Calculations on tetragonal Ge₄Ni (P4/nbm) with DFT (LDA) (remark: doubtful: it includes the strain energy of another functional's geometry) yield a formation energy per atom of -0.06 eV per atom.

With DFT (r2SCAN), we obtain for cubic Hg₄Po₃Te (Pm-3m) a formation energy per atom of 0.00 eV per atom.

With DFT (r2SCAN), we obtain for monoclinic CaN₆Zr₅ (C2/m) a formation energy per atom of -1.89 eV per atom.

Calculations on tetragonal CuGaPt₂Sr (I-4m2) with r²SCAN+SOC (remark: doubtful: it includes the strain energy of another functional's geometry) yield a formation energy per atom of -0.65 eV per atom.

Calculations on tetragonal BaGa₂MgZn (I-4m2) with hybrid DFT (HSE06) (remark: doubtful: it includes the strain energy of another functional's geometry) yield a formation energy per atom of -0.35 eV per atom.

Calculations on tetragonal RhSc₂Zn (P4/mmm) with DFT (r2SCAN) yield a formation energy per atom of -0.74 eV per atom.

With DFT-PBEsol, we obtain for tetragonal Al₄Ni₃Rh (P4/mmm) a formation energy per atom of -0.77 eV per atom.

With r²SCAN+rVV10, we obtain for La3FeAu (C2/m) (remark: doubtful: it includes the strain energy of another functional's geometry) a formation energy per atom of -0.24 eV per atom.

With hybrid DFT (HSE06), we obtain for rhombohedral As₄Ba₃Ca₃P₂ (R32) a formation energy per atom of -1.20 eV per atom.

Calculations on a two-dimensional (2D) nanosheet of tetragonal Br₂Ca₃Cu₂O₄ (I4/mmm) (layer count 1) with r²SCAN+D3(BJ) yield a formation energy per atom of -2.16 eV per atom.

With OFR2, we obtain for orthorhombic Au₂MgRb₂Te₄Zn (C222) (remark: doubtful: it includes the strain energy of another functional's geometry) a formation energy per atom of -0.67 eV per atom.

Calculations on orthorhombic AlAsGa₂Sb₂ (C222) with SCAN+rVV10 (remark: doubtful: it includes the strain energy of another functional's geometry) yield a formation energy per atom of -0.22 eV per atom.

With PET-OMAD-S (machine-learned potential), we obtain for hexagonal In₃PdRu₂Sc₃ (P-62m) a formation energy per atom of -0.49 eV per atom.

Calculations on tetragonal FeTa₅ (P4/mmm) with hybrid DFT (HSE06) (remark: doubtful: it includes the strain energy of another functional's geometry) yield a formation energy per atom of 0.03 eV per atom.

With DFT (LDA), we obtain for triclinic Ga₂NbO₁₀Sr₂Ta (P-1) (remark: doubtful: it includes the strain energy of another functional's geometry) a formation energy per atom of -2.95 eV per atom.

Calculations on CdHg4SSe4 (Imm2) with PET-OMat-S (machine-learned potential) yield a formation energy per atom of -0.26 eV per atom.

With OFR2, we obtain for rhombohedral CoNi₅Pt (R3m) (remark: doubtful: it includes the strain energy of another functional's geometry) a formation energy per atom of 0.05 eV per atom.

With optB88-vdW, we obtain for hexagonal HfMoN₂ (P-6m2) (remark: doubtful: it includes the strain energy of another functional's geometry) a formation energy per atom of -1.28 eV per atom.

With DFT-PBEsol, we obtain for monoclinic As₂CsI₂Rb₇ (Pm) a formation energy per atom of -0.71 eV per atom.

Calculations on Ga2GeSe (I-42d) with hybrid DFT (HSE06) yield a formation energy per atom of -0.35 eV per atom.

With MACE-MPA-0 (machine-learned potential), we obtain for orthorhombic HgSb₄Sn₂Zn (Ama2) a formation energy per atom of 0.01 eV per atom.

Calculations on trigonal Pt₇Zn₂ (P-31m) with DFT (LDA) (remark: doubtful: it includes the strain energy of another functional's geometry) yield a formation energy per atom of -0.26 eV per atom.

Calculations on Ta5Mo4Ni (P4/mmm) with r²SCAN+rVV10 yield a formation energy per atom of -0.17 eV per atom.

With rVV10, we obtain for a two-dimensional (2D) nanosheet of monoclinic PdSe₄Sn (P2/m) (layer count 1) a formation energy per atom of -0.15 eV per atom.